{"formula": "rutile germanium oxide", "case": "-0.75% equibiaxial strain in (001)", "xc": "PBEsol", "strain along the (001) plane normal [%]": 0.485}